Computed values

The O atom (of those within 4 Å) whose 1s level changes most at an O vacancy holding one H (charge +1) in amorphous In-Ga-O with In:Ga = 1:2 was studied in r2SCAN ΔSCF (remark: not checked against measurements; a learned potential made the glass; without the cell's charged background, about 0.2 eV higher per unit of positive charge; some sites include a lasting rearrangement of the glass), where its O 1s XPS binding-energy shift from the element's mean in the defect-free film (6-site average) equals 0.33 eV, its minimum ΔE$_B$(O 1s) over 6 sites, referenced to the mean for O in the defect-free film equals -0.09 eV and its XPS binding-energy shift of O 1s from the oxygen average in the defect-free film (highest value among 6 sites) equals 0.83 eV.
An O atom (bonded to 1 Ga at 1.83 Å, 1 Zn at 2.03 Å and 1 In at 2.15 Å; 2.7 Å from the defect's centre; 3.9 Å into the amorphous InGaZnO4 from the interface) at an O vacancy with added H (charge +3; 1.8 Å into the amorphous InGaZnO4 from the interface) in a stack of a-SiO$_2$ on a-InGaZnO$_4$ was studied in r2SCAN ΔSCF on HSE06 geometries (remark: atoms' shifts narrowly missed their lab check; one small model of the interface; includes a wider rearrangement of the stack; atoms move off their sites; the passivant doesn't stay bonded at the defect), where its O 1s core-level shift relative to the same atom in the defect-free structure equals 0.52 eV.
An O atom (in C10H18HfNO; bonded to C and Hf; accepting an H bond from O) of the adsorbed product of the step O-Hf(C5H5)(NMe2)2* + iPrOH → O-Hf(C5H5)(NMe2)(OiPr)* + HNMe2 (earlier: HfCp(NMe2)3 binds at O-H and loses NMe2 as HNMe2) on α-cristobalite SiO$_2$(101) with 4.9 Q³ silanols/nm² (surface concentration Γ = 0.61 nm⁻²) was studied in r2SCAN ΔSCF on r2SCAN+rVV10 geometries (remark: not checked against measurements; the product may have lower forms), where its core-level O 1s binding-energy shift (relative to O bonded to H and C in gaseous iPrOH) equals -1.62 eV, its initial-state part of the O 1s shift (relative to O bonded to H and C in gaseous iPrOH) equals 0.58 eV and its final-state (screening) part of the O 1s shift (relative to O bonded to H and C in gaseous iPrOH) equals -2.20 eV.
An O atom (of a hydroxyl; neighbours Zn at 1.97 Å (which has 4 O), In at 2.13 Å (6 O); H at 0.986 Å; 0.99 Å from the defect) at interstitial H (charge +1; as a hydroxyl; nearest metals Zn at 2.6 Å, In at 2.6 Å, In at 2.8 Å, Zn at 2.8 Å and Ga at 3.0 Å) in a-In–Ga–Zn–O with cation ratio In:Ga:Zn = 1:1:2 was studied in HSE06 ΔSCF on r2SCAN geometries (remark: a learned potential made the glass; without the cell's charged background, about 0.2 eV higher per unit of positive charge), where its XPS chemical shift ΔE$_b$ of the O 1s level relative to its mean in the defect-free film equals 1.04 eV.
Within PBEsol ΔSCF on r2SCAN geometries, an O atom (bonded to 1 Hf at 1.94 Å, 1 Ti at 2.00 Å and 1 Y at 2.10 Å; bonded to the added Y; 1.9 Å into the monoclinic HfO2(010) from the electrode's outer plane) at Y on Hf's site (2.8 Å into the monoclinic HfO2(010) from the electrode's outer plane) in a stack of monoclinic HfO2(010) between TiN(001) electrodes (remark: atoms' shifts narrowly missed their lab check; one small model of the interface; the stack has a lower, rebuilt form) is found to have an O 1s core-level shift relative to the same atom in the defect-free structure of -0.54 eV, a ΔE$_B$^initial(O 1s) vs. the same atom without the defect of -0.48 eV and a core-hole screening contribution to the O 1s shift with respect to the same atom in the absence of the defect of -0.06 eV.
Within PBEsol ΔSCF on HSE06 geometries, an O atom (bonded to 2 Si at 1.61 to 1.68 Å with an angle of 152°; 3.5 Å from the defect's centre; at the interface) at a Si dangling bond (backed by three Si, a centre of the Pb family) (charge -1; 0.9 Å into the Si from the interface) in a stack of SiO$_2$/Si(110) stack (structure 2) (remark: atoms' shifts narrowly missed their lab check; one small model of the interface) is found to have an E$_B$ − ⟨E$_B$⟩ for O 1s (average taken inside the amorphous SiO$_2$ without the defect) of -1.46 eV, an O 1s core-level shift in the initial-state approximation, relative to the average for atoms inside the amorphous SiO$_2$ in the absence of the defect of -0.38 eV and a core-hole relaxation contribution to the O 1s chemical shift vs. the defect-free a-SiO$_2$ interior average of -1.08 eV.
Within r2SCAN ΔSCF, a hydroxyl's O at interstitial H (charge +1) in low-density a-InGaZnO$_4$ (ρ = 5.24 g/cm³) (remark: a learned potential made the glass; without the cell's charged background, about 0.2 eV higher per unit of positive charge; some sites aren't minima in HSE06; some sites include a lasting rearrangement of the glass) is found to have an O 1s XPS binding-energy shift from the element's mean in the defect-free film (31-site average) of 1.60 eV, a minimum ΔE$_B$(O 1s) over 31 sites, referenced to the mean for O in the defect-free film of 0.50 eV, a XPS binding-energy shift of O 1s from the oxygen average in the defect-free film (highest value among 31 sites) of 2.22 eV, a chemical shift of the O 1s binding energy with respect to its average in the defect-free film, averaged over the 5 O atoms bound to 1 Ga and 1 Zn of 1.57 eV, a mean shift in O 1s core-electron binding energy (ΔCEBE) across the 4 sites whose first coordination shell is 2 In, measured from the O average in the defect-free film of 1.12 eV and a chemical shift of the O 1s binding energy with respect to its average in the defect-free film, averaged over the 6 O atoms bound to 2 In and 1 Zn of 1.38 eV.
An O atom (bonded to 2 Al at 1.72 to 1.74 Å with an angle of 126°; 5.6 Å into the amorphous Al2O3 from the interface) in a stack of Al$_2$O$_3$ on the In-terminated (001) face of InAs was studied in HSE06 ΔSCF (remark: atoms' shifts narrowly missed their lab check; one small model of the interface), where its core-level shift (CLS) of O 1s from its mean binding energy at interior sites of the amorphous Al$_2$O$_3$ equals -1.05 eV.